Calculated properties

harmonic transition-state theory on optB88-vdW//rev-vdW-DF2 predicts that the surface step Rh(acac)3* → Rh(CH3C(O)CHC(CH2)O)(acac)2* + H* on a slab of Rh(111) carrying 11.4 preadsorbed Al atoms per nm² (1.57 nm² cell, acac: acetylacetonate) (remark: the same calculation in rev-vdW-DF2 missed its lab check on clean surfaces' barriers; the layer has a lower arrangement that the search missed; the surface itself rearranges; the search may have missed a lower arrangement of the layer; may be too fast, as any rise to the separated fragments isn't counted) has a log10 γ at 300 °C, γ = reaction probability per gas-surface collision of 0.0. harmonic transition-state theory on rev-vdW-DF2 predicts that MoO2I2(a) → MoO2I(a) + I(a) on the Mo(321) surface with a preadsorbed iodine density of 5.4 atoms/nm² (cell cross-section 1.11 nm^2) (remark: this method missed its lab check on clean surfaces' barriers; the saddle has no imaginary mode on a rigid slab; the layer rearranges into a higher form than its reference, and a lower one may exist; may be too fast, as any rise to the separated fragments isn't counted) has a base-10 logarithm of the reaction probability per incident gas molecule at 300 °C, if not blocked by the layer of 0.0.